Simulation summary

1. monoclinic BiSb$_2$S$_5$ [C2/m]: r²SCAN+rVV10 density 5.07 g/cm³, ΔE vs. competing phases 62 meV per atom, atomization energy per atom 3.22 eV/atom
2. monoclinic GeIrF$_8$ [Pc]: r²SCAN+rVV10 (remark: the magnetic order is undecided) magnetic moment per atom 0.1 μ_B/atom
3. Al3Si [P21/m]: r2SCAN meta-GGA density 2.53 g/cm³, ΔE vs. competing phases 123 meV per atom, atomization energy per atom 3.74 eV/atom, electronic DOS g(E$_F$) 0.32 per eV per atom
4. orthorhombic Fr$_6$Te$_2$S [Pnma]: r²SCAN+rVV10 magnetic moment per atom 0.0 μ_B/atom
5. orthorhombic FeO$_3$ [I222]: r²SCAN+U magnetic moment per atom 0.0 μ_B/atom
6. trigonal Li$_2$Mg$_3$VMo$_6$N$_{12}$ [P$\bar{3}$1m], (0001) surface plane: r2SCAN meta-GGA surface energy γ 2.0 J m⁻²
7. BiAuSc2O6 [Cmmm]: r²SCAN+rVV10 volume per atom 13 Å3/atom
8. tetragonal Ni$_6$CuGa [P4/mmm], double counting: fixed, bands: pbesol, kelvin: 600: PBEsol+DMFT at 600 K with a fixed double counting magnetic-ion contribution to the states at the poorer edge of the DMFT gap (0 if there is no gap or a wide band sets it) 0.00 %
9. orthorhombic Y$_2$MoO$_7$ [P2$_1$2$_1$2]: r²SCAN+rVV10 volume per atom 13 Å3/atom
10. monoclinic bismuth manganese trioxide [P2$_1$/m]: r²SCAN+U incompressibility 84 GPa
11. trigonal Fe$_6$InRh$_5$O$_{18}$ [P3]: r²SCAN+U volume per atom 11 Å3/atom
12. triclinic BaCu$_4$N$_2$ [P$\bar{1}$]: r2SCAN meta-GGA volume per atom 15 Å3/atom
13. cubic V$_2$MnCo$_3$Si$_2$ [Pn$\bar{3}$m], (3 2 1) surface plane: r2SCAN meta-GGA surface energy γ 2.6 J m⁻²
14. orthorhombic YFeScCrN$_4$ [Imma]: r2SCAN meta-GGA formation energy -1.1 eV/atom
15. orthorhombic aluminium oxide hydroxide [Pca2$_1$]: r2SCAN meta-GGA density 3.54 g/cm³, ΔE vs. competing phases 30 meV per atom, atomization energy per atom 5.37 eV/atom; vs expt.: AlO(OH) (diaspore, α, Pnma): density 3400 kg/m³ (298 K)
16. rhombohedral ordered Mg$_{0.2}$Zn$_{0.8}$Te [R3m], light: 520, lifetime: 1, gap: HSE06, bands: semilocal: HSE06, with r²SCAN's spin-orbit correction computed cell absorber E$_g$ 2.18 eV